DFT results

Calculations on AlB₂(0001) (P6/mmm) grown on Si₃Ge(112) (P4̄m2) [diamond structure (110)] with r²SCAN+rVV10 (remark: this method failed a lab check: work of separation) yield a work of separation of 2.01 J/m².
With r²SCAN+rVV10, we obtain for InVO₄(010) (Cmcm) grown on CdSnP₂(101) (I4̄2d) a work of separation of 1.17 J/m², a minimum interfacial distance of 1.61 Å and an interfacial dipole shift of 2.79 eV.
With r²SCAN+rVV10, we obtain for P42/nmc ZrO2(001) on I41/amd BaCu2O2(001) a work of separation of 0.719 J/m², a minimum interfacial distance of 1.82 Å and an interfacial dipole shift of 0.161 eV.
Calculations on Mg(0001) (P6₃/mmc) grown on BaS(100) (Fm3̄m) with r²SCAN+rVV10 (remark: this method failed a lab check: work of separation) yield a work of separation of 0.463 J/m².
With r²SCAN+rVV10, we obtain for PtGeSe(010) (Pca2₁) grown on ZnGa₂Te₄(100) (I4̄) a work of separation of 0.466 J/m², a minimum interfacial distance of 2.70 Å and an interfacial dipole shift of 0.601 eV.
With r²SCAN+rVV10, we obtain for R-3m RbLaO2(0001) on P63/mmc MoSe2(0001) a work of separation of 0.256 J/m², a minimum interfacial distance of 3.46 Å and an interfacial dipole shift of -2.49 eV.
Calculations on F-43m ZnSe(111)A on Fddd RuAl2(001) with r²SCAN+rVV10 yield a work of separation of 1.39 J/m², a minimum interfacial distance of 2.31 Å and an interfacial dipole shift of 1.29 eV.
Calculations on Sn(110) (I4₁/amd) grown on Ti₃InN(100) (Pm3̄m), lattice match 3 with r²SCAN+rVV10 yield a work of separation of 2.30 J/m², a minimum interfacial distance of 2.73 Å and a contact potential difference (CPD) of 0.934 eV.
Calculations on Fm-3m Cu(111) on I-42d CuGaSe2(101) with r²SCAN+rVV10 (remark: this method failed a lab check: work of separation) yield a work of separation of 1.35 J/m².
Calculations on Ir(110) (Fm3̄m) grown on YScO₃(100) (Pnma) with r²SCAN+rVV10 (remark: this method failed a lab check: work of separation) yield a work of separation of 2.15 J/m².
Calculations on ZrSi₂(010) (Cmcm) grown on TmAu(110) (Pm3̄m), lattice match 2 with r²SCAN+rVV10 yield a work of separation of 3.11 J/m², a minimum interfacial distance of 2.63 Å and a contact potential difference (CPD) of 1.71 eV.
With r²SCAN+rVV10, we obtain for TbMg(110) (Pm3̄m) grown on Cu(110) (Fm3̄m), lattice match 3 a work of separation of 2.78 J/m², a minimum interfacial distance of 2.53 Å and a contact potential difference (CPD) of -0.821 eV.